Cu1 Fe1 O1(100) (space group P4/nmm), 11.3 Å film
functional: hybrid DFT (HSE06)
remark: not the ground state; doubtful: the cells may be in different spin or electronic states, so their differences needn't come from the stated change
net magnetic moment μ: 1.10 μ_B/atom

TaFeGe (space group P-62m), (10-10) surface, 5.4 Å film
functional: DFT-PBEsol
net magnetic moment μ: 0.38 μ_B/atom

Hf3Mn2Pd (space group P4/mmm), (110) surface, 9.0 Å film
functional: AM05
remark: doubtful: the result may owe much to the strain of another method's geometry
net magnetic moment μ: 0.64 μ_B/atom

As1 Mn2 V1(110) (space group Fm-3m), 4.0 Å film
functional: DFT-PBEsol
remark: doubtful
net magnetic moment μ: 0.52 μ_B/atom

Br5 Ni1 Rb2 (space group I4mm)
functional: HISS
net magnetic moment μ: 0.12 μ_B/atom

B1 Fe3 (space group Pnma)
functional: DFT (r2SCAN)
net magnetic moment μ: 1.80 μ_B/atom

B12 Pu1(001) (space group Fm-3m), 11.1 Å film
functional: PBEsol+SOC
net magnetic moment μ: 0.33 μ_B/atom

Al5 Fe2 Ti1 (space group I4/mmm)
functional: DFT (LDA)
net magnetic moment μ: 0.43 μ_B/atom

EuPd3 (space group Pm-3m)
functional: HSEsol
net magnetic moment μ: 1.54 μ_B/atom

Cu3 Mn1 N1 (space group Pm-3m)
functional: optB86b-vdW
net magnetic moment μ: 0.79 μ_B/atom

Mg1 Mn2 Rh3 (space group P4/mmm)
functional: DFT-PBEsol
net magnetic moment μ: 1.26 μ_B/atom

Ag2 Cl6 Mn1 Pb1(10-10) (space group R-3), 7.7 Å film
functional: DFT (r2SCAN)
net magnetic moment μ: 0.50 μ_B/atom

Co1 Mn1 Ru1 V1(110) (space group F-43m), 4.1 Å film
functional: PBEsol+SOC
remark: doubtful
net magnetic moment μ: 0.92 μ_B/atom

Ba2 O6 Os1 Rh1 (space group R-3)
functional: DFT (r2SCAN)
net magnetic moment μ: 0.29 μ_B/atom

Heusler GdCu2In(110), 7.0 Å film
functional: DFT (r2SCAN)
net magnetic moment μ: 1.89 μ_B/atom

Ag1 Cu8 Pt3, film with its surfaces parallel to the (001) planes, about 13 Å thick ({111} on the underlying cubic axes), with Co for the outermost Cu
functional: HISS
net magnetic moment μ: 0.40 μ_B/atom

ordered CoGa0.5Al0.5(110) (space group Fm-3m), 4.0 Å film
functional: hybrid DFT (HSE06)
net magnetic moment μ: 0.83 μ_B/atom

Co4 Cr1(001) (space group I4/m), 3.4 Å film
functional: DFT (r2SCAN)
remark: doubtful: the cells may be in different spin or electronic states, so their differences needn't come from the stated change
net magnetic moment μ: 2.36 μ_B/atom

Co1 Pd1 Pt2 (space group P4/mmm)
functional: BEEF-vdW
net magnetic moment μ: 0.74 μ_B/atom

Ce2 Cu1 Ga3 Pd4 (space group P-4m2)
functional: DFT (r2SCAN)
remark: doubtful: the cells may be in different spin or electronic states, so their differences needn't come from the stated change
net magnetic moment μ: 0.21 μ_B/atom

Ca3 Ga3 Ge2 Mn1(10-10) (space group P-62m), 18.1 Å film
functional: HISS
net magnetic moment μ: 0.47 μ_B/atom

TiAgIn (space group C2/m)
functional: hybrid DFT (HSE06)
net magnetic moment μ: 0.40 μ_B/atom

I6 Mg2 Mn1 (space group P-31m), two-dimensional crystal, 2 layers
functional: LDA+U
net magnetic moment μ: 0.56 μ_B/atom

Ba2 Cu1 F6 (space group Cmce)
functional: r2SCAN0
net magnetic moment μ: 0.11 μ_B/atom

Fe4 Rh1 Zr5 (space group P4/mmm)
functional: DFT-PBEsol
net magnetic moment μ: 0.09 μ_B/atom

Al4 Co6 Cu1 Ni1 (space group I4/mmm)
functional: DFT-PBEsol
net magnetic moment μ: 0.25 μ_B/atom

Mn1 Pd1 Te4, film with its surfaces parallel to the (010) planes, about 8 Å thick ({11-20} on the underlying hexagonal axes), with Fe for the outermost Mn
functional: DFT (r2SCAN)
net magnetic moment μ: 0.48 μ_B/atom

CdCo2F6 (space group P-31m), (10-10) surface, 9.0 Å film
functional: r2SCAN+rVV10
net magnetic moment μ: 0.67 μ_B/atom

F6 Fe2 Sn1 (space group C2/m)
functional: DFT (r2SCAN)
net magnetic moment μ: 0.89 μ_B/atom

TiVO4 (space group Pmma), (100) surface, 7.6 Å film
functional: r2SCAN+rVV10
net magnetic moment μ: 0.17 μ_B/atom

Np2AsP (space group P4/mmm)
functional: LDA (VWN)
net magnetic moment μ: 1.89 μ_B/atom

Ce6CoSn2 (space group P-62m)
functional: mBEEF
remark: doubtful
net magnetic moment μ: 0.84 μ_B/atom